DFT (r2SCAN) gives rhombohedral Y3Te2 [R-3m, No. 166] a volume per atom of 31 Å³ per atom.